Calculated properties

crystal	space group	system	functional	result
ordered Mg0.25Cd0.25Zn0.5O	Pm, #6	biaxially strained by -1% in the (010) plane	PBEsol	ΔE vs. the undeformed cell 1.422 meV atom⁻¹; direction-averaged in-plane stress σ_ip (positive for tension) -1.554 GPa
CdCaBaSb2	Cmc21, #36	+2% [100] uniaxial strain	PBEsol	ΔE vs. the undeformed cell 2.509 meV atom⁻¹; applied uniaxial stress (σ > 0 for tension) 1.256 GPa
Pt2MoSe5Te	Cm, #8	+0.75% [010] uniaxial strain	rev-vdW-DF2	ΔE vs. the undeformed cell 0.371 meV atom⁻¹; applied uniaxial stress (σ > 0 for tension) 0.724 GPa
Cd2K2STeSe	Cm, #8	biaxially strained by -0.75% in the (001) plane	r²SCAN	ΔE vs. the undeformed cell 0.528 meV atom⁻¹; direction-averaged in-plane stress σ_ip (positive for tension) -0.270 GPa